Simulation summary

single Ti-for-W substitution in a freestanding 2H-WS2 monolayer strained in plane to εxx = εyy = −2% by r2SCAN+rVV10 (remark: not checked against measurements) => formation enthalpy of the neutral defect with respect to hcp Ti and bcc W -0.22 eV